Crystal & Case & Theory & Remark & Result \\
\hline
isolated system of one neutral nitrogen atom and one neutral technetium atom & collision: head-on, energy: CM frame, electronic state: lowest found & scalar-relativistic CCSD(T) & not checked against measurements & minimum interatomic separation R_min in a collision at 1000 eV 0.4212 Å \\
isolated system of one neutral phosphorus atom and one neutral tellurium atom & collision: head-on, energy: CM frame, electronic state: lowest found & scalar-relativistic ωB97M-V & not checked against measurements & minimum interatomic separation R_min in a collision at 1 eV 1.795 Å; minimum interatomic separation R_min in a collision at 3 eV 1.727 Å; minimum interatomic separation R_min in a collision at 10 eV 1.582 Å; minimum interatomic separation R_min in a collision at 30 eV 1.372 Å; minimum interatomic separation R_min in a collision at 100 eV 1.075 Å; minimum interatomic separation R_min in a collision at 300 eV 0.813 Å \\
isolated system of one neutral yttrium atom and one neutral xenon atom & collision: head-on, energy: CM frame, electronic state: lowest found & scalar-relativistic MP2 & not checked against measurements & minimum interatomic separation R_min in a collision at 1 eV 2.688 Å; minimum interatomic separation R_min in a collision at 3 eV 2.349 Å; minimum interatomic separation R_min in a collision at 30 eV 1.646 Å; minimum interatomic separation R_min in a collision at 100 eV 1.287 Å; minimum interatomic separation R_min in a collision at 300 eV 0.977 Å; minimum interatomic separation R_min in a collision at 1000 eV 0.707 Å \\
isolated system of one neutral strontium atom and one neutral tellurium atom & collision: head-on, energy: CM frame, electronic state: lowest found & scalar-relativistic CCSD(T) & not checked against measurements & minimum interatomic separation R_min in a collision at 1000 eV 0.700 Å; minimum interatomic separation R_min in a collision at 3000 eV 0.492 Å \\
isolated Y⁰–Y⁰ atom pair & collision: head-on, energy: CM frame, electronic state: lowest found & scalar-relativistic r2SCAN & not checked against measurements & minimum interatomic separation R_min in a collision at 1 eV 2.098 Å; minimum interatomic separation R_min in a collision at 3 eV 1.955 Å; minimum interatomic separation R_min in a collision at 10 eV 1.726 Å; minimum interatomic separation R_min in a collision at 30 eV 1.470 Å; minimum interatomic separation R_min in a collision at 100 eV 1.175 Å; minimum interatomic separation R_min in a collision at 300 eV 0.909 Å \\
isolated system of one neutral helium atom and one neutral oxygen atom & collision: head-on, energy: CM frame, electronic state: lowest found & scalar-relativistic ωB97M-V & not checked against measurements & minimum interatomic separation R_min in a collision at 1 eV 1.511 Å; minimum interatomic separation R_min in a collision at 3 eV 0.944 Å; minimum interatomic separation R_min in a collision at 10 eV 0.680 Å; minimum interatomic separation R_min in a collision at 30 eV 0.525 Å; minimum interatomic separation R_min in a collision at 100 eV 0.3703 Å; minimum interatomic separation R_min in a collision at 300 eV 0.2403 Å \\
isolated system of one neutral hydrogen atom and one neutral chlorine atom & collision: head-on, energy: CM frame, electronic state: lowest found & scalar-relativistic ωB97M-V & not checked against measurements & minimum interatomic separation R_min in a collision at 1000 eV 0.1215 Å; minimum interatomic separation R_min in a collision at 3000 eV 0.0567 Å \\
an isolated pair of neutral Ne and Xe atoms & lowest electronic state found, head-on collision, by centre-of-mass energy & scalar-relativistic PBE0 & the same calculation in r2SCAN missed its lab check on noble gases' repulsion below 80 eV & minimum interatomic separation R_min in a collision at 1000 eV 0.508 Å; minimum interatomic separation R_min in a collision at 3000 eV 0.3375 Å \\
isolated system of one neutral cobalt atom and one neutral krypton atom & collision: head-on, energy: CM frame, electronic state: lowest found & scalar-relativistic LDA & not checked against measurements & minimum interatomic separation R_min in a collision at 1 eV 1.866 Å; minimum interatomic separation R_min in a collision at 3 eV 1.703 Å; minimum interatomic separation R_min in a collision at 10 eV 1.492 Å; minimum interatomic separation R_min in a collision at 30 eV 1.266 Å; minimum interatomic separation R_min in a collision at 100 eV 1.009 Å; minimum interatomic separation R_min in a collision at 300 eV 0.797 Å \\
isolated system of one neutral zirconium atom and one neutral antimony atom & collision: head-on, energy: CM frame, electronic state: lowest found & scalar-relativistic ωB97M-V & not checked against measurements & minimum interatomic separation R_min in a collision at 1 eV 2.058 Å; minimum interatomic separation R_min in a collision at 3 eV 1.969 Å; minimum interatomic separation R_min in a collision at 10 eV 1.786 Å; minimum interatomic separation R_min in a collision at 30 eV 1.535 Å; minimum interatomic separation R_min in a collision at 100 eV 1.227 Å; minimum interatomic separation R_min in a collision at 300 eV 0.951 Å \\
isolated system of one neutral xenon atom and one neutral gold atom & collision: head-on, energy: CM frame, electronic state: lowest found & scalar-relativistic MP2 & not checked against measurements & minimum interatomic separation R_min in a collision at 3000 eV 0.573 Å \\
an isolated pair of neutral K and Pt atoms & lowest electronic state found, head-on collision, by centre-of-mass energy & scalar-relativistic LDA & not checked against measurements & minimum interatomic separation R_min in a collision at 300 eV 0.848 Å; minimum interatomic separation R_min in a collision at 1000 eV 0.620 Å; minimum interatomic separation R_min in a collision at 3000 eV 0.4383 Å \\
isolated system of one neutral molybdenum atom and one neutral hafnium atom & collision: head-on, energy: CM frame, electronic state: lowest found & scalar-relativistic ωB97M-V & not checked against measurements & minimum interatomic separation R_min in a collision at 300 eV 0.930 Å; minimum interatomic separation R_min in a collision at 1000 eV 0.702 Å; minimum interatomic separation R_min in a collision at 3000 eV 0.519 Å \\
isolated N⁰–N⁰ atom pair & collision: head-on, energy: CM frame, electronic state: lowest found & scalar-relativistic r2SCAN & not checked against measurements & minimum interatomic separation R_min in a collision at 1 eV 0.828 Å; minimum interatomic separation R_min in a collision at 3 eV 0.811 Å; minimum interatomic separation R_min in a collision at 10 eV 0.763 Å; minimum interatomic separation R_min in a collision at 30 eV 0.680 Å; minimum interatomic separation R_min in a collision at 100 eV 0.543 Å; minimum interatomic separation R_min in a collision at 300 eV 0.3855 Å \\
isolated Rb⁰–Rb⁰ atom pair & collision: head-on, energy: CM frame, electronic state: lowest found & scalar-relativistic Hartree-Fock & not checked against measurements & minimum interatomic separation R_min in a collision at 1000 eV 0.631 Å; minimum interatomic separation R_min in a collision at 3000 eV 0.4476 Å \\
isolated system of one neutral krypton atom and one neutral lead atom & collision: head-on, energy: CM frame, electronic state: lowest found & scalar-relativistic PBE0 & not checked against measurements; lacks spin-orbit coupling, which matters here & minimum interatomic separation R_min in a collision at 1 eV 2.480 Å; minimum interatomic separation R_min in a collision at 3 eV 2.209 Å; minimum interatomic separation R_min in a collision at 10 eV 1.881 Å; minimum interatomic separation R_min in a collision at 30 eV 1.573 Å; minimum interatomic separation R_min in a collision at 100 eV 1.244 Å \\
isolated system of one neutral manganese atom and one neutral hafnium atom & collision: head-on, energy: CM frame, electronic state: lowest found & scalar-relativistic r2SCAN & not checked against measurements & minimum interatomic separation R_min in a collision at 300 eV 0.831 Å; minimum interatomic separation R_min in a collision at 1000 eV 0.627 Å; minimum interatomic separation R_min in a collision at 3000 eV 0.4541 Å \\
isolated system of one neutral boron atom and one neutral nitrogen atom & collision: head-on, energy: CM frame, electronic state: lowest found & scalar-relativistic CCSD(T) & not checked against measurements & minimum interatomic separation R_min in a collision at 1 eV 0.988 Å; minimum interatomic separation R_min in a collision at 3 eV 0.950 Å; minimum interatomic separation R_min in a collision at 10 eV 0.861 Å; minimum interatomic separation R_min in a collision at 30 eV 0.727 Å; minimum interatomic separation R_min in a collision at 100 eV 0.522 Å; minimum interatomic separation R_min in a collision at 300 eV 0.3313 Å \\
isolated system of one neutral beryllium atom and one neutral germanium atom & collision: head-on, energy: CM frame, electronic state: lowest found & scalar-relativistic MP2 & not checked against measurements & minimum interatomic separation R_min in a collision at 1000 eV 0.3066 Å; minimum interatomic separation R_min in a collision at 3000 eV 0.1855 Å \\
an isolated pair of neutral Mg and Ar atoms & lowest electronic state found, head-on collision, by centre-of-mass energy & scalar-relativistic r2SCAN & not checked against measurements & minimum interatomic separation R_min in a collision at 1000 eV 0.4092 Å; minimum interatomic separation R_min in a collision at 3000 eV 0.2467 Å \\
isolated system of one neutral zinc atom and one neutral barium atom & collision: head-on, energy: CM frame, electronic state: lowest found & scalar-relativistic r2SCAN & not checked against measurements & minimum interatomic separation R_min in a collision at 1000 eV 0.651 Å; minimum interatomic separation R_min in a collision at 3000 eV 0.4631 Å \\
isolated system of one neutral phosphorus atom and one neutral iodine atom & collision: head-on, energy: CM frame, electronic state: lowest found & scalar-relativistic ωB97M-V & not checked against measurements & minimum interatomic separation R_min in a collision at 1 eV 1.878 Å; minimum interatomic separation R_min in a collision at 3 eV 1.796 Å; minimum interatomic separation R_min in a collision at 10 eV 1.627 Å; minimum interatomic separation R_min in a collision at 30 eV 1.403 Å; minimum interatomic separation R_min in a collision at 100 eV 1.098 Å; minimum interatomic separation R_min in a collision at 300 eV 0.821 Å \\
isolated system of one neutral magnesium atom and one neutral krypton atom & collision: head-on, energy: CM frame, electronic state: lowest found & scalar-relativistic LDA & not checked against measurements & minimum interatomic separation R_min in a collision at 1000 eV 0.4811 Å; minimum interatomic separation R_min in a collision at 3000 eV 0.3149 Å \\
an isolated pair of neutral H and Mg atoms & lowest electronic state found, head-on collision, by centre-of-mass energy & scalar-relativistic Hartree-Fock & not checked against measurements & minimum interatomic separation R_min in a collision at 1 eV 1.226 Å; minimum interatomic separation R_min in a collision at 3 eV 1.099 Å; minimum interatomic separation R_min in a collision at 10 eV 0.872 Å; minimum interatomic separation R_min in a collision at 30 eV 0.599 Å; minimum interatomic separation R_min in a collision at 100 eV 0.3442 Å; minimum interatomic separation R_min in a collision at 300 eV 0.2045 Å \\
isolated system of one neutral tungsten atom and one neutral iridium atom & collision: head-on, energy: CM frame, electronic state: lowest found & scalar-relativistic Hartree-Fock & not checked against measurements & minimum interatomic separation R_min in a collision at 300 eV 0.993 Å; minimum interatomic separation R_min in a collision at 1000 eV 0.765 Å; minimum interatomic separation R_min in a collision at 3000 eV 0.582 Å \\
isolated system of one neutral oxygen atom and one neutral strontium atom & collision: head-on, energy: CM frame, electronic state: lowest found & scalar-relativistic r2SCAN & not checked against measurements & minimum interatomic separation R_min in a collision at 1 eV 1.418 Å; minimum interatomic separation R_min in a collision at 3 eV 1.363 Å; minimum interatomic separation R_min in a collision at 10 eV 1.235 Å; minimum interatomic separation R_min in a collision at 30 eV 1.059 Å; minimum interatomic separation R_min in a collision at 100 eV 0.844 Å; minimum interatomic separation R_min in a collision at 300 eV 0.643 Å \\
an isolated pair of neutral N and Pd atoms & lowest electronic state found, head-on collision, by centre-of-mass energy & scalar-relativistic PBE0 & not checked against measurements & minimum interatomic separation R_min in a collision at 1000 eV 0.4306 Å; minimum interatomic separation R_min in a collision at 3000 eV 0.2791 Å \\
isolated system of one neutral silicon atom and one neutral chromium atom & collision: head-on, energy: CM frame, electronic state: lowest found & scalar-relativistic LDA & not checked against measurements & minimum interatomic separation R_min in a collision at 1 eV 1.627 Å; minimum interatomic separation R_min in a collision at 3 eV 1.536 Å; minimum interatomic separation R_min in a collision at 10 eV 1.357 Å; minimum interatomic separation R_min in a collision at 30 eV 1.141 Å; minimum interatomic separation R_min in a collision at 100 eV 0.901 Å; minimum interatomic separation R_min in a collision at 300 eV 0.670 Å \\
isolated system of one neutral fluorine atom and one neutral silicon atom & collision: head-on, energy: CM frame, electronic state: lowest found & scalar-relativistic Hartree-Fock & not checked against measurements & minimum interatomic separation R_min in a collision at 1 eV 1.213 Å; minimum interatomic separation R_min in a collision at 3 eV 1.172 Å; minimum interatomic separation R_min in a collision at 10 eV 1.077 Å; minimum interatomic separation R_min in a collision at 30 eV 0.941 Å; minimum interatomic separation R_min in a collision at 100 eV 0.753 Å; minimum interatomic separation R_min in a collision at 300 eV 0.523 Å \\
isolated system of one neutral silicon atom and one neutral krypton atom & collision: head-on, energy: CM frame, electronic state: lowest found & scalar-relativistic PBE0 & not checked against measurements & minimum interatomic separation R_min in a collision at 1 eV 2.168 Å; minimum interatomic separation R_min in a collision at 3 eV 1.912 Å; minimum interatomic separation R_min in a collision at 10 eV 1.610 Å; minimum interatomic separation R_min in a collision at 30 eV 1.332 Å; minimum interatomic separation R_min in a collision at 100 eV 1.015 Å; minimum interatomic separation R_min in a collision at 300 eV 0.735 Å \\
an isolated pair of neutral Rb and Y atoms & lowest electronic state found, head-on collision, by centre-of-mass energy & scalar-relativistic CCSD(T) & not checked against measurements & minimum interatomic separation R_min in a collision at 1 eV 2.649 Å; minimum interatomic separation R_min in a collision at 3 eV 2.269 Å; minimum interatomic separation R_min in a collision at 10 eV 1.885 Å; minimum interatomic separation R_min in a collision at 30 eV 1.544 Å; minimum interatomic separation R_min in a collision at 100 eV 1.197 Å; minimum interatomic separation R_min in a collision at 300 eV 0.904 Å \\
an isolated pair of neutral Au and Hg atoms & lowest electronic state found, head-on collision, by centre-of-mass energy & scalar-relativistic MP2 & not checked against measurements & minimum interatomic separation R_min in a collision at 1 eV 2.156 Å; minimum interatomic separation R_min in a collision at 3 eV 2.025 Å; minimum interatomic separation R_min in a collision at 10 eV 1.819 Å; minimum interatomic separation R_min in a collision at 30 eV 1.591 Å; minimum interatomic separation R_min in a collision at 100 eV 1.312 Å; minimum interatomic separation R_min in a collision at 300 eV 1.055 Å \\